Calculated properties

ordered Mg0.25Cd0.75O [P-43m], (110) surface, outermost layer O, subsurface 2 Cd, from the bulk band edges
functional: HSE06 hybrid DFT
electron affinity: 4.84 eV

wurtzite cadmium(II) selenide [P6_3mc], (10-10) surface, outermost layer CdSe, subsurface CdSe, from the bulk band edges
functional: HSE06 hybrid DFT
electron affinity: 4.74 eV
measured: CdSe (wurtzite, P63mc): electron affinity = 4.95 eV (300 K)

InAl4Sb5 [Imm2], (010) surface, ending in AlSb over InSb, from the bulk band edges
functional: r2SCAN+rVV10
electron affinity: 3.62 eV

CaAgPO4 [Cmcm], (001) surface, outermost layer a half layer of Ca, subsurface O, from the bulk band edges
functional: HSE06 hybrid DFT
electron affinity: 1.48 eV

ordered GeSe0.75S0.25 [P-1], (1-12) surface, outermost layer SeS, subsurface 2 Se and 4 Ge, from the bulk band edges
functional: HSE06 hybrid DFT
electron affinity: 4.01 eV

SrZn(CO3)2 [R-3], (10-14) surface, ending in O over O and C, from the bulk band edges
functional: r2SCAN meta-GGA
electron affinity: 1.68 eV

tin diiodide [C2/m], (001) surface, outermost layer a half layer of Sn, subsurface I, from the bulk band edges
functional: r2SCAN+rVV10
electron affinity: 3.52 eV

strontium magnesium molybdenum oxide [I4/m], (001) surface, outermost layer Sr2O2, subsurface MgMoO4, from the bulk band edges
functional: HSE06 hybrid DFT
electron affinity: 1.87 eV

cubic hafnium dioxide, (331) surface, outermost layer O, subsurface Hf, from the bulk band edges
functional: HSE06 hybrid DFT
electron affinity: 1.36 eV
measured: HfO2 (phase not stated): electron affinity = 2.7 eV

rocksalt strontia [Fm-3m], (210) surface, outermost layer a half layer of SrO, subsurface SrO, from the bulk band edges
functional: HSE06 hybrid DFT
electron affinity: -0.27 eV
measured: SrO (Fm-3m): electron affinity = 1 eV

In2Se5 [I4/m], (110) surface, outermost layer a half layer of Se, subsurface Se and In2Se2, from the bulk band edges
functional: HSE06 hybrid DFT
electron affinity: 4.24 eV

AgBiCu2F8 [I422], (001) surface, outermost layer a half layer of Cu, subsurface 4 F, from the bulk band edges
functional: r2SCAN meta-GGA
electron affinity: 5.35 eV